Compound  Space group  Theory  Formation enthalpy [eV atom⁻¹]
MoAl12  Im-3  DFT-r2SCAN  -0.11